Calculated properties

Crystal; Symmetry; Theory; Result
AgBO2; C2/m; HSE; "calculated least direct gap 3.28 eV; calculated band gap with spin-orbit coupling 3.21 eV"
Y3Rh7As4; C2/m; r²SCAN; "colour CIELAB (L*) 77; colour CIELAB (a*) 1; colour CIELAB (b*) 5; colour CIELAB (C*) 5"
Hf4PtAl; I422; r²SCAN; states at the Fermi level 0.92 per eV per atom
TlAsCl4; P21/c; r2SCAN+rVV10; "field gradient Vzz (Tl) 3.52 ×10²¹ V/m²; field gradient's asymmetry (Tl) 0.81; field gradient Vzz (As) -12.2 ×10²¹ V/m²; field gradient's asymmetry (As) 0.16; quadrupole coupling size (As) 92.0 MHz; highest NQR line (As) 46.2 MHz"